At the PET-MAD-S 1.6 (machine-learned potential) level, orthorhombic CuPSe [Pnma, No. 62] (remark: without LO-TO splitting) shows a highest optical phonon frequency at Γ of 415 cm⁻¹.
At the HSE06 level, Nb3NiMo4 [P4/mmm] (remark: without LO-TO splitting) shows a highest optical phonon frequency at Γ of 259 cm⁻¹.
According to r2SCAN, orthorhombic Pb2SeTe [Pmm2, No. 25] (+2.4% axial strain in the [010] direction) (remark: without LO-TO splitting) has a highest optical phonon frequency at Γ of 94 cm⁻¹.
According to HSEsol, tetragonal VGeBi [I4mm, No. 107] (remark: without LO-TO splitting) has a highest optical phonon frequency at Γ of 250 cm⁻¹.